{"formula": "Si(100)-(2×1):H with one H bonded to each Si of every dimer", "case": "band of the skeletal bend at Mo bonded to three N and Si (mixed with the skeletal bend at C bonded to three C and N; the higher in wavenumber of 2 such; 2 modes per cell) at the reacting site after the step Si-H* + Mo(NtBu)2(NMe2)2 → Si-Mo(NtBu)2(NMe2)* + HNMe2, 1.2 nm² cell", "xc": "rev-vdW-DF2", "remark": "the product may have lower forms", "harmonic wavenumber (intensity-weighted mean) [cm-1]": 508}
{"formula": "amorphous SiO2 with 4.1 OH per nm²", "case": "band of the Si-O stretch of OH bonded to Si (mixed with the antisymmetric Si-O stretch of O bonded to two Si; the lower in wavenumber of 2 such; 2 modes per cell) at the reacting site after the step O-H* + O-SiMe2(NMe2)* → (O)2SiMe2* + HNMe2 (earlier: SiMe2(NMe2)2 binds at O-H and loses NMe2 as HNMe2), 1.5 nm² cell", "xc": "r²SCAN+rVV10", "remark": "such values missed their lab check in r2SCAN+rVV10; one small patch, and a learned potential made the glass; the product may have lower forms", "harmonic wavenumber (intensity-weighted mean) [cm-1]": 981, "harmonic wavenumber with D in place of H [cm-1]": 986}
{"formula": "GaN(101̄0) with all Ga on-top sites singly occupied by NH₂ and all N on-top sites by H", "case": "band of the antisymmetric N-H stretch of hydrogen-bonded NH2 bonded to Ga (one mode per cell) at the reacting site after the step N-H* + SiMe3(NMe2) → N-SiMe3* + HNMe2, 1.0 nm² cell", "xc": "r²SCAN+rVV10", "remark": "the product may have lower forms", "harmonic wavenumber [cm-1]": 3550, "harmonic wavenumber with D in place of H [cm-1]": 2605}
{"formula": "adsorbate-free Ir(111)", "case": "band of the bend of CH bonded to two C and Co (mixed with the C-C stretch of CH bonded to two C and Co; the highest in wavenumber of 6 such; 2 modes per cell) at the reacting site after the step CoCp(CO)2 → Co(C5H5)(CO)* + CO*, 1.0 nm² cell", "xc": "r²SCAN+rVV10", "remark": "such values missed their lab check in r2SCAN+rVV10; the product may have lower forms", "harmonic wavenumber (intensity-weighted mean) [cm-1]": 1440, "harmonic wavenumber with D in place of H [cm-1]": 1324}
{"formula": "hydroxylated alpha-Al₂O₃ (0001) carrying 15.3 × 10¹⁴ bridging OH/cm²", "case": "band of the antisymmetric Si-C stretch of CH3 bonded to Si (mixed with the Al-O stretch of OH bonded to two Al; rock of CH3 bonded to Si; 2 modes per cell) at the reacting site after the step O-H* + SiMe3(NMe2) → O-SiMe3* + HNMe2, 1.4 nm² cell", "xc": "rev-vdW-DF2", "remark": "such values missed their lab check in r2SCAN+rVV10; the product may have lower forms", "harmonic wavenumber (intensity-weighted mean) [cm-1]": 643}
{"formula": "OH-terminated amorphous InGaZnO₄ (6.9 OH nm⁻²)", "case": "band of the C-C stretch of CH3 bonded to C (mixed with the wag of SiH2 bonded to N and O; the lower in wavenumber of 2 such; 2 modes per cell) at the reacting site before the step O-H* + O-SiH2(NEt2)* → (O)2SiH2* + HNEt2 (earlier: SiH2(NEt2)2 binds at O-H and loses NEt2 as HNEt2), 1.2 nm² cell", "xc": "rev-vdW-DF2", "remark": "such values missed their lab check in r2SCAN+rVV10; one small patch, and a learned potential made the glass", "harmonic wavenumber (intensity-weighted mean) [cm-1]": 904}
{"formula": "hydroxylated monoclinic HfO₂(001) (bridging OH density 7.6 nm⁻²)", "case": "band of the antisymmetric Hf-O stretch of O bonded to three Hf (the highest in wavenumber of 3 such; one mode per cell) at the reacting site before the step O-H* + (O)2HfCl2* → (O)3HfCl* + HCl (earlier: HfCl4 binds at O-H and loses Cl as HCl, then the grafted group loses Cl as HCl to another O-H; one surface proton had also moved), 1.1 nm² cell", "xc": "r²SCAN+rVV10", "remark": "such values missed their lab check in r2SCAN+rVV10", "harmonic wavenumber [cm-1]": 749, "harmonic wavenumber with D in place of H [cm-1]": 746}